Li2NbO6Ta [R3, No. 146] / PBE / static dielectric constant ε0 41.1
Suzuki-type Cl8MnNa6, neutral Cl vacancy (5-fold site), calculated in a cell of 30 atoms / HSE06 / theoretical largest eigenvalue gap in the neighborhood of the Fermi level 2.961 eV / theoretical occupied-unoccupied gap 0.873 eV / net magnetic moment of the simulation cell (spin only) 9 μB / highest spin moment of any atom 4.487 μB
As3Ga4InSb2(0 1 0) surface [Imm2, No. 44], slab thickness = 8.5 Å / PBE+D3(BJ) / electron affinity χ 4.14 eV
Pt2SSeTe2 [P3m1, No. 156] / PBE+D3(BJ) / mean density of states in a window of roughly ±0.4 eV centred on EF 0.286 states/eV per atom